Formula & Symmetry & Case & Functional & EA [eV] & observed \\
\hline
Pb2SnS2Te & P-3m1 & (10-10) surface, 14.8 Å film & HSE06 & 3.9 & - \\
HgZnO2(10-10) surface & R-3m, #166 & slab thickness = 5.5 Å & r2SCAN & 5.0 & - \\
InGa3Se3S & - & freestanding sheet & r2SCAN & 4.0 & - \\
tin(IV) oxide (SnO2) & Pnma, #62 & (100) face, slab thickness = 9.2 Å & TASK & 5.6 & SnO2 (rutile, P42/mnm): electron affinity = 4.5 eV (approximate, from conduction band minimum versus vacuum) \\
InGaS2Se & Cmc21, #36 & freestanding sheet, 1 ML & r²SCAN+D3(BJ)-ATM & 4.4 & - \\
MgBeSn2As4(100) surface & I-4, #82 & slab thickness = 14.4 Å & r2SCAN & 3.7 & - \\
BaMgAsF(100) surface & P4/nmm, #129 & slab thickness = 6.5 Å & r2SCAN & 2.4 & - \\
Ga2AlAs3(100) surface & C2, #5 & slab thickness = 18.0 Å & rSCAN & 4.1 & - \\
Cu2HgGeSSe3 & Cm & (010) surface, 8.0 Å film & r2SCAN & 4.5 & - \\
BeHgS2(110) surface & I-42d, #122 & slab thickness = 5.8 Å & TASK & 3.4 & - \\
In3GaPAs3(11-20) surface & P3m1, #156 & slab thickness = 10.5 Å & HISS & 3.8 & - \\
CdHg4SeTe4(010) surface & Imm2, #44 & slab thickness = 9.1 Å & HISS & 4.2 & - \\